Calculated properties

When Ir-substituting W at the [001] symmetric tilt Σ5 (310) grain boundary in CsCl-type IrAl (solute concentration at the boundary of 1 atom/0.85 nm²) is calculated with DFT-PBEsol (remark: not checked against measurements), the Rice-Wang ΔW_sep per solute, most favorable free-surface site on either side of the fracture (< 0 embrittling) is 0.53 eV.

We ran scalar-relativistic r2SCAN on an isolated neutral Na–Mo atom pair (lowest-lying electronic state obtained) and found that its energy difference ΔE between the second-lowest and lowest electronic configurations found at a separation of 0.7 Å is 0.64 eV, its energy difference ΔE between the second-lowest and lowest electronic configurations found at a separation of 0.8 Å is 0.32 eV, its energy difference ΔE between the second-lowest and lowest electronic configurations found at a separation of 0.9 Å is 0.41 eV, its energy difference ΔE between the second-lowest and lowest electronic configurations found at a separation of 1 Å is 0.69 eV, its energy difference ΔE between the second-lowest and lowest electronic configurations found at a separation of 1.1 Å is 0.81 eV and its energy difference ΔE between the second-lowest and lowest electronic configurations found at a separation of 1.2 Å is 0.89 eV.

We ran transition-state theory with Eckart tunneling on CCSD(T)//ωB97X-D3(BJ) on the silylation channel of the gas-phase B(CH3)3 + SiH4 reaction leading to CH3B(CH3)SiH3 + CH4 (remark: not checked against measurements) and found that its log10 of the bimolecular rate constant in cm³/(molecule·s) at 100 °C (high-pressure limit) is -32.0, its log10 of the bimolecular rate constant in cm³/(molecule·s) at 200 °C (high-pressure limit) is -28.0, its log10 of the bimolecular rate constant in cm³/(molecule·s) at 300 °C (high-pressure limit) is -25.4 and its log10 of the bimolecular rate constant in cm³/(molecule·s) at 400 °C (high-pressure limit) is -23.4.

We ran RPBE//rev-vdW-DF2 on the reaction SiH3SiHSiH3* → SiH3SiH* + SiH3* on Si/Ti-terminated C54-TiSi2(131) (axes a < b < c) (remark: not checked against measurements; an adsorbate has partly split) and found that its energy of reaction with all species adsorbed separately is -0.83 eV.

When SiIN(C(CH3)(NCH(CH3)2))(CH(CH3)2)* → SiN(C(CH3)(NCH(CH3)2))(CH(CH3)2)* + I* on the Ni-terminated δ-Ni2Si(100) surface (axes b < a < c) is calculated with optB88-vdW//rev-vdW-DF2 (remark: not checked against measurements; the surface itself rearranges), the energy of reaction with all species adsorbed separately is -0.67 eV.

We ran HSE06 on r2SCAN+rVV10 geometries on a 3-layer stack of WSi2N4 in AbBcBbA BcCaCcB CaAbAaC stacking (atomic planes listed from the bottom, A/B/C for anions and a/b/c for cations) (remark: not checked against measurements) and found that its calculated E_gap is 2.47 eV.

When the gas-phase dissociative ionization e⁻ + SeMe(NHMe) → SeMe⁺ + NHMe + 2 e⁻ is calculated with CCSD(T)//ωB97X-D3(BJ) (remark: not checked against measurements), the thermochemical onset at 0 K is 11.11 eV.

When polar orthorhombic (Pca21) Hf0.5Zr0.5O2 with Y on 6.25% of the cation sites and Ta on 6.25% of the cation sites ((001) film at -2% biaxial strain, one quasi-random Hf14Zr14Y2Ta2O64 cell, single domain, axis 1 the long one and 3 along the polarization as counted from fluorite) is calculated with DFT (LDA) (remark: not checked against measurements), the second-order elastic constant C11 is 466 GPa, the second-order elastic constant C22 is 409 GPa, the second-order elastic constant C33 is 418 GPa, the second-order elastic constant C23 is 157 GPa, the second-order elastic constant C13 is 158 GPa and the second-order elastic constant C12 is 213 GPa.

We ran ωB97M-V//ωB97X-D3(BJ) on gaseous GeH3I (name: iodogermane) and found that its vertical ionization potential is 9.50 eV.

When a single Mo adatom on Cu(111) with In in a quarter of its top layer is calculated with transition-state theory on PBEsol with r2SCAN+rVV10's prefactor (remark: not checked against measurements; functionals disagree on its spin; the added element's arrangement is assumed; the prefactor is assumed, and may be tenfold off), the exchange rate per path with a surface atom at 25 °C is 0.00048 s⁻¹, the exchange rate per path with a surface atom at 100 °C is 0.65 s⁻¹, the exchange rate per path with a surface atom at 250 °C is 2400 s⁻¹ and the exchange rate per path with a surface atom at 400 °C is 230000 s⁻¹.

When the reaction CH3CH2I* → CH2CH2I* + H* on Mo(110) is calculated with r2SCAN+rVV10//rev-vdW-DF2 (remark: not checked against measurements), the energy of reaction with all species adsorbed separately is 0.28 eV.

When the gas-phase reaction ZnMe(NHiPr) → ZnHMe + HN=CMe2 is calculated with transition-state theory on r2SCAN-D4//PBE0-D3(BJ) (remark: not checked against measurements), the log10 of the HPL rate constant k∞ in s⁻¹ at 200 °C is -3.5, the log10 of the HPL rate constant k∞ in s⁻¹ at 300 °C is -0.7 and the log10 of the HPL rate constant k∞ in s⁻¹ at 400 °C is 1.3.